Calculated properties

| Compound | Space group | Case | Theory | Calculated widest gap in the density of states around EF [eV] | Calculated E_LUMO − E_HOMO [eV] |
|---|---|---|---|---|---|
| monoclinic AlAs3In3Sb | Pm, monoclinic | neutral As on the Al site (As_Al), simulation box of 32 atoms | optB88-vdW | 0.270 | 0.270 |
| hexagonal Ge3N8Si3 | P-6, hexagonal | Hf at the Ge position (Hf_Ge), substituted fraction x = 1/6 | WC | 3.060 | 3.060 |